Calculated properties

We ran r²SCAN on a (10-11)-cut slab of Ni6Nb2Ta5 (about 8 Å thick (on the ordered crystal's own axes), with Ti for the outermost Nb) and found that its density of states N(E) averaged over approximately E_F ± 0.2 eV is 1.044 states/eV per atom, its degree of spin polarisation around E_F is 2.34 % and its largest on-site spin moment is 1.059 μB.
When a (100)-oriented surface of RhIrBaB2 (space group I-4m2) (7.8 Å film) is calculated with r2SCAN+SOC, the density of states N(E) averaged over approximately E_F ± 0.2 eV is 0.323 states/eV per atom.
When a (110) film of MgMnRhPt (about 9 Å thick, with Zn for the outermost Mg) is calculated with HSE, the density of states N(E) averaged over approximately E_F ± 0.2 eV is 0.225 states/eV per atom, the degree of spin polarisation around E_F is -28.05 % and the largest on-site spin moment is 4.433 μB.
We ran HSE on Al2InNi3 (space group P4/mmm) and found that its density of states N(E) averaged over approximately E_F ± 0.2 eV is 0.258 states/eV per atom.
We ran GGA-PBEsol on a (100)-oriented surface of PdCo2Ti2 (space group P4/mbm) (6.7 Å film) and found that its density of states N(E) averaged over approximately E_F ± 0.2 eV is 0.913 states/eV per atom.
When a (110)-oriented surface of Au4YLa (space group P4/mmm) (10.6 Å film) is calculated with r²SCAN, the density of states N(E) averaged over approximately E_F ± 0.2 eV is 0.483 states/eV per atom.
We ran DFT-LDA on a (110)-oriented surface of WTaSi4 (space group P4/mmm) (6.8 Å film) and found that its density of states N(E) averaged over approximately E_F ± 0.2 eV is 0.685 states/eV per atom.
When the (110) surface of PaO2 (space group Fm-3m) (9.5 Å film) is calculated with r²SCAN, the density of states N(E) averaged over approximately E_F ± 0.2 eV is 1.154 states/eV per atom.